ωB97M-V//ωB97X-D3(BJ) run on gaseous Ta(NEt)H2, name: (ethylimido)dihydridotantalum (remark: not checked against measurements) finished: AIE = 7.06 eV
HSE06 (relaxed in HSE06) run on H interstitial in amorphous In-Ga-Zn-O (In:Ga:Zn = 4:1:1), N = 174 atoms, sample 5 (remark: a learned potential made the glass; not checked against measurements; the RPA puts such levels lower in energy; corrected for the glass's own relaxation) finished: conduction band minimum minus the (+1/-1) transition level from the lowest formation energy over sites in each charge state (only the hydride included for -1) = -0.88 eV, EC − ε(+1/-1) with each charge state at its lowest-energy site = -0.78 eV